DFT results

| Compound | Symmetry | System | Method | Result |
|---|---|---|---|---|
| Ag₈Zn₂Ga | - | thin (001)-oriented layer, about 12 Å thick (on the ordered crystal's own axes), with Au for the outermost Ag | DFT-LDA | electronic DOS in a window of about ±0.2 eV centered on the Fermi energy 0.352 states/eV per atom |
| cubic Sc₄C₃ | I-43d | Fe_Sc center, 1 in 16 | DFT (r2SCAN) | a-axis length 7.186 Å; mean distance between the dopant and its 3 nearest neighbours 1.910 Å; change in cell volume per atom -0.806 % |